1. orthorhombic BaCu2TiS4 [#23]: SCAN directionally averaged hole effective mass (harmonic mean) 0.567 m0
2. rhombohedral CuGaSi2O6 [#146], P = 20 GPa: DFT-r2SCAN (remark: doubtful) directionally averaged hole effective mass (harmonic mean) 4.269 m0
3. MgGeO3 ilmenite: DFT (LDA) directionally averaged hole effective mass (harmonic mean) 1.970 m0
4. orthorhombic CaPb2Te3 [#71], -1% [010] uniaxial strain: TASK directionally averaged hole effective mass (harmonic mean) 0.207 m0
5. fcc Ar [Fm-3m], at 8 GPa: TASK (remark: doubtful) directionally averaged hole effective mass (harmonic mean) 1.550 m0
6. orthorhombic In2O3 [#36], -1.5% biaxial strain parallel to (001): DFT-r2SCAN (remark: doubtful) directionally averaged hole effective mass (harmonic mean) 2.484 m0
7. monoclinic Mg2ZnCdO4 [#12]: DFT-r2SCAN (remark: doubtful) directionally averaged hole effective mass (harmonic mean) 1.066 m0
8. orthorhombic SeO [#40]: rev-vdW-DF2 (remark: doubtful) directionally averaged hole effective mass (harmonic mean) 0.557 m0